Computed values

Compound  Space group  Theory  Result
TlCuHfTe3  Pnma  r²SCAN+rVV10  density ρ 8.24 g/cc; energy relative to competing phases -8 meV/atom; cohesive energy of the solid 4.07 eV/atom
KSrPb2Hf2TiTaS12  Pm  HSE06 hybrid DFT  computed minimum direct band gap 1.18 eV